Calculations on monoclinic Lu6Y4Te15 (space group #12) with r²SCAN+D4 yield a modulus of rigidity (G) of 17 GPa and a tensile modulus of 43 GPa.
With r²SCAN+rVV10, we obtain for orthorhombic FeGaSi (space group #47) a modulus of rigidity (G) of 83 GPa and a tensile modulus of 204 GPa.
Calculations on orthorhombic AgTaS3 (space group #62) with r²SCAN yield a modulus of rigidity (G) of 14 GPa and a tensile modulus of 37 GPa.
Calculations on monoclinic Ag2Cd2AlV3O12 (space group #9) with PBEsol yield a modulus of rigidity (G) of 25 GPa and a tensile modulus of 69 GPa.
Calculations on orthorhombic titanium dioxide (TiO2) (space group #60) with r²SCAN yield a modulus of rigidity (G) of 112 GPa and a tensile modulus of 287 GPa. Measurements on TiO2 (rutile, P42/mnm) find a shear modulus of 112.4 GPa (ultrasonic) and a Young's modulus of 290 GPa.
With r²SCAN, we obtain for tetragonal Ti4SiSb2 (space group #140) a modulus of rigidity (G) of 62 GPa and a tensile modulus of 151 GPa.
With r²SCAN+rVV10, we obtain for monoclinic Ni7PtGa16S32 (space group #8) a modulus of rigidity (G) of 27 GPa and a tensile modulus of 67 GPa.
With r²SCAN+U, we obtain for rhombohedral Li2Mg9HfW4O24 (space group #146) a modulus of rigidity (G) of 85 GPa and a tensile modulus of 214 GPa.
Calculations on tetragonal Ni2CuGa (space group #139) with r²SCAN yield a modulus of rigidity (G) of 75 GPa and a tensile modulus of 198 GPa.
With r²SCAN, we obtain for TaIrAs (space group Pnma) a modulus of rigidity (G) of 63 GPa and a tensile modulus of 174 GPa.
Calculations on diyttrium carbide electride (space group #166) with r²SCAN yield a modulus of rigidity (G) of 33 GPa and a tensile modulus of 85 GPa.
With r²SCAN, we obtain for orthorhombic KNaBa2B12Se2 (space group #20) a modulus of rigidity (G) of 48 GPa and a tensile modulus of 118 GPa.
With r²SCAN+rVV10, we obtain for cubic RaPo (space group #225) a modulus of rigidity (G) of 15 GPa and a tensile modulus of 39 GPa.
Calculations on tetragonal SrCaO(O2) (space group #129) with r²SCAN yield a modulus of rigidity (G) of 56 GPa and a tensile modulus of 141 GPa.
Calculations on Gd3CuO6 (space group P-1) with r²SCAN+U yield a modulus of rigidity (G) of 59 GPa and a tensile modulus of 155 GPa.
Calculations on cubic aluminum (Al) (space group #217) with r²SCAN yield a modulus of rigidity (G) of 23 GPa and a tensile modulus of 62 GPa. As measured, Al (Fm-3m) has a shear modulus of 26.1 GPa (293 K) and a Young's modulus of 70 GPa (thin rod).
Calculations on rhombohedral Sr3LaAsTe2Se (space group #160) with r²SCAN+rVV10 yield a modulus of rigidity (G) of 29 GPa and a tensile modulus of 71 GPa.
Calculations on cubic YbNi4In (space group #216) with r²SCAN yield a modulus of rigidity (G) of 66 GPa and a tensile modulus of 171 GPa.
With r²SCAN, we obtain for hexagonal Ta3Ga2N2 (space group #187) a modulus of rigidity (G) of 130 GPa and a tensile modulus of 325 GPa.
With r²SCAN, we obtain for tetragonal BaCaZn (space group #129) a modulus of rigidity (G) of 11 GPa and a tensile modulus of 27 GPa.
With r²SCAN+rVV10, we obtain for monoclinic Cs3SeS4 (space group #12) a modulus of rigidity (G) of 5 GPa and a tensile modulus of 14 GPa.
With r²SCAN+U, we obtain for monoclinic ScRhV2O8 (space group #12) a modulus of rigidity (G) of 51 GPa and a tensile modulus of 129 GPa.
Calculations on orthorhombic gallium vanadate (GaVO4) (space group #63) with r²SCAN yield a modulus of rigidity (G) of 64 GPa and a tensile modulus of 160 GPa.
Calculations on hexagonal Mg2Co3Ni9P7 (space group #174) with r²SCAN yield a modulus of rigidity (G) of 61 GPa and a tensile modulus of 162 GPa.
Calculations on IrPd8Au3Sb12 (space group P-31m) with r²SCAN yield a modulus of rigidity (G) of 28 GPa and a tensile modulus of 76 GPa.
Calculations on orthorhombic strontium metavanadate (SrV2O6) (space group #60) with r²SCAN yield a modulus of rigidity (G) of 47 GPa and a tensile modulus of 123 GPa.
Calculations on orthorhombic Rb2PbBr4 (space group #61) with r²SCAN+rVV10 yield a modulus of rigidity (G) of 5 GPa and a tensile modulus of 14 GPa.
Calculations on Ag3TaO4 (space group C2/c) with r²SCAN yield a modulus of rigidity (G) of 17 GPa and a tensile modulus of 48 GPa.
With r²SCAN, we obtain for trigonal RbSc3Th2Se6 (space group #164) a modulus of rigidity (G) of 37 GPa and a tensile modulus of 94 GPa.
With r²SCAN, we obtain for MgZnAlO2(BO3) (space group P2/m) a modulus of rigidity (G) of 90 GPa and a tensile modulus of 232 GPa.
With r²SCAN, we obtain for hexagonal RbZr4O2N3 (space group #194) a modulus of rigidity (G) of 96 GPa and a tensile modulus of 244 GPa.
With r²SCAN, we obtain for trigonal Rh7In3Sn6 (space group #162) a modulus of rigidity (G) of 42 GPa and a tensile modulus of 115 GPa.